DFT results

Task: estimate the DFT-r2SCAN result for YNi₄Rh (space group F-43m).
Answer: magnetic moment 0.46 μ_B/atom

Task: estimate the DFT-r2SCAN result for Sr₃Ag₂Fe₂O₅S₂ (space group I4/mmm).
Answer: magnetic moment 0.00 μ_B/atom

Q: What does DFT-r2SCAN give for Ba4TiIr2O10 (space group Cmc21)?
A: The magnetic moment is 0.00 μ_B/atom.

Q: What does DFT-r2SCAN give for La₃CoGa₃Sn₂ (space group P-62m)?
A: The magnetic moment is 0.08 μ_B/atom.